## ZnHg₂Te₂S (#8)
hybrid DFT (HSE06) results
remark: doubtful: it includes the strain energy of another functional's geometry
ΔH_mix relative to Hg₂ZnTe₃ (Imm2) and Hg₂ZnS₃ (Imm2): 22.55 meV atom⁻¹